Calculated properties

With DFT (PBE), we obtain for orthorhombic MoO8Ti2Zr (space group C222, no. 21) a near-Fermi-level density of states (DOS, window half-width ≈ 0.4 eV) of 0.366 states/eV per atom and a spin polarisation of the electronic states near the Fermi level of 73.46 %.
With DFT (PBE), we obtain for tetragonal Mo4N4Ta3W (space group P4mm, no. 99) (-0.75% biaxial strain in the (001) plane) a near-Fermi-level density of states (DOS, window half-width ≈ 0.4 eV) of 0.312 states/eV per atom.